Calculations on NpCo2Ge2 [I4/mmm, No. 139] with Meep, on r2SCAN yield a WGP extinction ratio at 365 nm of 23.8 dB and a wire-grid transmission for the passed polarisation at 365 nm of 66 %.
Calculations on PtGaO4 [I41md, No. 109] with Meep, on r2SCAN yield a WGP extinction ratio at 365 nm of 7.9 dB and a wire-grid transmission for the passed polarisation at 365 nm of 82 %.